DFT results

formula & space group & case & theory & remark & result \\
\hline
Cs2Cu3HfF12 & R-3m & neutral Cu interstitial, 36-atom cell & HSE12s & not the ground state; doubtful: the result may have an error that comes from the set-up or the analysis & theoretical largest energy gap near the Fermi level 1.610 eV \\
Ni6SnSe2 (nickel tin selenide) & I4mm & (100) surface plane, thickness t = 5.5 Å & SOGGA & - & electron work function 4.63 eV \\
HfNb2Mo3N6 (hafnium niobium molybdenum nitride) & P312 & W substituting for Nb (site 2 of 2), on 1 of 6 sublattice sites & WC & doubtful: it includes the strain energy of another functional's geometry & substitutional energy 1.60 eV \\
Ta3Nb2Mo2P7 & P3m1 & neutral Mo vacancy (site 1 of 2), 42-atom cell & r²SCAN & - & electronic DOS in a window of about ±0.4 eV centered on the Fermi energy 0.327 states/eV per atom \\
ReO3-type TiF3 & - & Cl substituting for F, on 1 of 24 sublattice sites & r²SCAN & - & electronic DOS in a window of about ±0.4 eV centered on the Fermi energy 0.339 states/eV per atom; spin polarization ratio near the Fermi energy 99.66 %; total spin magnetic moment of the cell 8 μB; highest spin magnetic moment among all atomic sites 0.894 μB \\
Hg2Zn3Se4Te (010) & R3m & thickness t = 6.3 Å & HSE03 & doubtful: it includes the strain energy of another functional's geometry & γ_surf 0.24 J/m2 \\
Rh2Ga2Ge (rhodium gallium germanide) & P-3m1 & (10-10) surface plane, thickness t = 3.6 Å & HSE06 & - & theoretical VBM–CBM gap 0.00 eV \\
Na2SnBr4 (sodium tin bromide) & Cmmm & neutral Br vacancy (4-fold site), 28-atom simulation cell, with respect to the elemental phases & LDA & doubtful: it includes the strain energy of another functional's geometry & defect formation energy 3.45 eV \\
intermetallic Rh6CoPt2 & - & (100)-oriented film, ca. 11 Å thick, in the ordered crystal's own setting, outermost Rh sites occupied by Cu & PBEsol & - & average nearest-neighbor distance ⟨d_NN⟩ 2.566 Å; thickness d from the bottommost to the topmost atom 9.694 Å; nearest-neighbour separation between a substitutional atom and the host film 2.479 Å \\
LuAuSi & P-6m2 & In substituting for Si, 1 in 8 & r²SCAN & - & electronic DOS in a window of about ±0.4 eV centered on the Fermi energy 0.181 states/eV per atom \\
ScGa2N3 (scandium gallium nitride) & Cmc21 & (110) surface plane, thickness t = 9.7 Å & PET-OMat-S (machine-learned potential) & - & γ_surf 1.38 J/m2 \\
FeRhSe2 & P-4m2 & Te substituting for Se, 6.25% Te & rVV10 & doubtful: the cells may be in different spin or electronic states, so their differences needn't come from the stated change & total spin magnetic moment of the cell 0.054 μB \\
intermetallic MnFe6Ga & P-6m2 & - & PBEsol & doubtful & aggregate shear-wave velocity V_S 3.485 km s⁻¹; Debye temperature from elastic constants 521.4 K \\
intermetallic Ti4TaRu3Al2 (110) & P4mm & thickness t = 6.4 Å & BEEF-vdW & doubtful: it includes the strain energy of another functional's geometry & γ_surf 2.06 J/m2 \\
Sc4Bi2O (scandium bismuth oxide) & I4/mmm & (100) surface plane, thickness t = 6.4 Å & HISS & doubtful: it includes the strain energy of another functional's geometry & γ_surf 0.94 J/m2 \\
antiperovskite Sc3InN & Pm-3m & Sr substituting for In, on 1 of 8 sublattice sites & r²SCAN & - & electronic DOS in a window of about ±0.4 eV centered on the Fermi energy 0.662 states/eV per atom \\